Computed values

When Ag3TaTe3Se (space group Cmc21) is calculated with r²SCAN, the ρ is 6.15 g/cm³, the E_compound − E_competing phases is 10 meV atom⁻¹ and the cohesive energy per atom is 3.56 eV per atom.